First-principles data

crystal; space group; case; functional; remark; result
fluorinated monoclinic HfO2(-111) surface (18.3 F/nm²); -; O atom (bonded to C, and to Hf of the surface) of intact adsorbed CF3COOH, adsorbed at a surface density of 0.76 × 10¹⁴ per cm²; PBEsol ΔSCF on r2SCAN+rVV10 geometries; "not checked against measurements; the surface is metastable, as it has a lower form; a bond of the surface opens"; O 1s XPS chemical shift referenced to the O atom bonded to C in the free CF3COOH molecule 0.33 eV
amorphous 3:2:1 indium-gallium-zinc oxide; -; "O atom (neighbours In at 2.01 Å (which has 5 O), In at 2.11 Å (5 O), In at 2.19 Å (5 O); 2.63 Å from the defect) at an O vacancy (charge +2; the missing O was bonded to 3 In and 1 Ga; nearest metals In at 2.3 Å, In at 2.4 Å, Ga at 2.4 Å, In at 2.5 Å and Ga at 3.7 Å)"; r2SCAN ΔSCF; "not checked against measurements; a learned potential made the glass; without the cell's charged background, about 0.2 eV higher per unit of positive charge"; ΔEB(O 1s) with respect to the pristine-film O average 0.29 eV
bare Pt(111); -; "O atom (in CO; bonded to C) of the adsorbed product of the step CoCp(CO)2 → Co(C5H5)(CO)* + CO*, coverage 0.94 per nm²"; PBEsol ΔSCF on r2SCAN+rVV10 geometries; "not checked against measurements; not fully relaxed in its magnetic state; the product may have lower forms"; EB(O 1s) plus adsorbate-free surface work function, minus EB of O bonded to C in gaseous CoCp(CO)2 -2.14 eV
4H-SiC; P6_3mc; O in an interstitial position next to Sc replacing Si, 4H polytype, charge -1, on the Si site with 4 C at 1.88 to 1.89 Å and the C site with 4 Si at 1.89 Å, atom: O with 1 C at 1.41 Å, 1 Si at 1.61 Å and 1 Sc at 2.00 Å, part of the defect; HSE06 ΔSCF on r2SCAN geometries; such values missed their lab check; O 1s BE shift referenced to the oxygen-on-carbon defect with charge +2 -2.49 eV
bare Rh(111); -; "O atom (bonded to C and Ti, and to Rh of the surface; one of 3 alike) of intact adsorbed Ti(OMe)4, coverage 1.01 per nm²"; PBEsol ΔSCF on r2SCAN+rVV10 geometries; not checked against measurements; core-level O 1s binding-energy shift (relative to O bonded to C and Ti in gaseous Ti(OMe)4, after adding the adsorbate-free surface's work function) -0.77 eV
InGaZnO4 in a low-density amorphous state at 4.75 g/cm³; -; "O atom (neighbours Ga at 1.82 Å (which has 4 O), Ga at 1.85 Å (4 O), In at 2.15 Å (5 O); 3.75 Å from the defect) at an O vacancy (charge +2; the missing O was bonded to 1 In, 1 Ga and 2 Zn; nearest metals Zn at 1.9 Å, Ga at 2.2 Å, In at 2.6 Å, Zn at 2.7 Å and Zn at 3.0 Å)"; LAK ΔSCF on r2SCAN geometries; "not checked against measurements; a learned potential made the glass; includes a lasting rearrangement of the glass; without the cell's charged background, about 0.2 eV higher per unit of positive charge"; ΔEB(O 1s) with respect to the pristine-film O average 0.25 eV
interface model of orthorhombic Hf0.5Zr0.5O2(100) on a-SiO2; -; "O atom (bonded to 3 Si at 1.80 to 1.86 Å; 4.7 Å from the defect's centre; 4.7 Å into the amorphous SiO2 from the other interface) at an O vacancy (charge +2; 4.6 Å into the amorphous SiO2 from the interface) in a stack"; PBEsol ΔSCF on HSE06 geometries; "atoms' shifts narrowly missed their lab check; one small model of the interface; the alloy is an ordered stand-in; atoms move off their sites; not converged with the cell's size"; "O 1s binding energy shift with respect to the same atom without the defect 2.54 eV; initial-state term of ΔEB(O 1s) relative to the same atom in the defect-free model 3.00 eV"
(0001) surface of β-Si3N4 with NH2 and NH coverages of 6.0 and 6.0 nm⁻²; -; "O atom (in a molecule with no bond to the surface; bonded to C and Hf; O-C 1.43 Å, O-Hf 1.94 Å; one of 3 alike) of intact adsorbed Hf(OtBu)4, adsorbed at a surface density of 0.67 × 10¹⁴ per cm²"; r2SCAN ΔSCF on r2SCAN+rVV10 geometries; not checked against measurements; "core-level O 1s binding-energy shift (relative to O bonded to C and Hf in gaseous Hf(OtBu)4) -0.58 eV; initial-state part of the O 1s shift (relative to O bonded to C and Hf in gaseous Hf(OtBu)4) 0.19 eV; final-state (screening) part of the O 1s shift (relative to O bonded to C and Hf in gaseous Hf(OtBu)4) -0.77 eV"
HfO2 on SiO2/Si(001); -; "O atom (bonded to 3 Hf at 2.05 to 2.08 Å; 1.4 Å from the defect's centre; 2.6 Å into the amorphous HfO2 from the SiO2/HfO2 interface nearest the channel's upper face) at an O vacancy (charge 0; 1.6 Å into the amorphous HfO2 from the SiO2/HfO2 interface nearest the channel's upper face) in a stack"; HSE06 ΔSCF; "atoms' shifts narrowly missed their lab check; one small model of the interface; atoms move off their sites; the defect has rebonded away from its first site; includes this model's interface dipole"; O 1s BE shift vs. the mean BE inside defect-free a-SiO2 on the channel's top surface -1.26 eV
a-GaZnO (Ga:Zn = 2:1); -; "O atom (neighbours Ga at 1.85 Å (which has 4 O), Ga at 1.92 Å (4 O), Zn at 1.95 Å (3 O); 1.98 Å from the defect) at an O vacancy (charge +2; the missing O was bonded to 2 Ga and 1 Zn; nearest metals Ga at 2.3 Å, Zn at 2.3 Å, Ga at 2.4 Å, Ga at 3.1 Å and Ga at 3.4 Å)"; LAK ΔSCF on r2SCAN geometries; "not checked against measurements; a learned potential made the glass; without the cell's charged background, about 0.2 eV higher per unit of positive charge"; ΔEB(O 1s) with respect to the pristine-film O average 0.46 eV
a-InZnO (In:Zn = 1:2); -; O atom (neighbours Zn at 1.91 Å (which has 4 O), Zn at 2.00 Å (5 O), In at 2.11 Å (6 O), Zn at 2.40 Å (5 O)), no defects, quench #3; LAK ΔSCF on r2SCAN geometries; "not checked against measurements; a learned potential made the glass"; ΔEB(O 1s) with respect to the pristine-film O average -0.86 eV
amorphous HfO2 film on amorphous InGaZn4O7; -; "O atom (bonded to 1 H at 1.00 Å and 2 Hf at 2.07 to 2.21 Å; bonded to the added H; 2.2 Å into the amorphous HfO2 from the interface) at an O vacancy with added 2 H (charge +4; 1.8 Å into the amorphous HfO2 from the interface) in a stack"; PBEsol ΔSCF on HSE06 geometries; "atoms' shifts narrowly missed their lab check; one small model of the interface; includes a wider rearrangement of the stack; the passivant doesn't stay bonded at the defect"; "O 1s binding energy shift with respect to the same atom without the defect 2.09 eV; initial-state term of ΔEB(O 1s) relative to the same atom in the defect-free model 1.31 eV; final-state term of ΔEB(O 1s) relative to the same atom in the defect-free model 0.78 eV"